Simulation summary

## Lu2Si4TaNbO16 (P-4m2)
PW91 results
remark: doubtful: it includes the strain energy of another functional's geometry
mixing energy relative to LuSi2NbO8 and LuSi2TaO8 in the I-4m2 structure: -0.002 meV per atom